Simulation summary

## fergusonite LaNbO4 [C2/c], Ba substituting for La, 1 in 4
DFT (PBEsol) results
remark: doubtful
change in volume per atom: 3.477 %